Computed values

With DFT-r2SCAN, we obtain for intermetallic Ca$_{2}$Pt$_{4}$Al$_{3}$ (Cmce) an unscreened plasma frequency of 3.70 eV, a square root of the mean-square Fermi velocity of 5.28 ×10⁵ m/s, a figure of merit ρ$_{0λ}$ of 20.5 ×10⁻¹⁶ Ω m², a minimum plasma energy ħω_p of 3.55 eV, a maximum plasma frequency of 3.84 eV and a resistivity × MFP along the best axis of 18.6 ×10⁻¹⁶ Ω m².